DFT results

Formula & System & Theory & Remark & Result \\
\hline
corundum (Al2O3) & Mg–Mg defect pair (Mg_Al–Mg_Al), charge -1, spin 1/2, about C1 symmetry, nucleus: Mg with 6 O at 1.91 to 2.29 Å, part of the defect, 2.29 Å from the atom with the most spin & r²SCAN on HSE06 geometries & - & ²⁵Mg nuclear quadrupole coupling constant 8.39 MHz; Voronoi spin population of the atom 0.002 electrons \\
Pt(CH2CHCH2)2 adsorbed on Si-terminated PtSi(011) (axes b < a < c) precovered with 3.8 CH2CHCH2 per nm² & 1.58 nm² cell & rev-vdW-DF2 & the layer rearranges into a higher form than its reference, and a lower one may exist & net atoms-in-molecules (AIM) charge of the adsorbate -1.44 e; work function shift upon adsorption -0.07 eV; ω_max of the adsorbate (harmonic) 3098 1/cm \\
gas-phase adduct of RhCl(CO) with HBr preceding oxidative addition to form RhHBrCl(CO) & in the S = 1 spin state & ωB97M-V//ωB97X-D3(BJ) & not checked against measurements & enthalpy relative to the separated reactants at 298 K -45.0 kJ mol⁻¹ \\
glassy Nb2O5 & one N2 molecule, at one cell's bottleneck, in a ring of 7 Nb and 7 O atoms, centred 2 Å from the nearest atom of the undisturbed glass, closest contact N to O 2.38 Å & PBE0-D3(BJ) on r²SCAN+rVV10 geometries & not checked against measurements; a learned potential made the glass; bonds of the glass change; a lower path may be missing & permeation energy barrier ΔE_perm (top of the easiest pathway through the glass, with the free gas as zero) 2.27 eV \\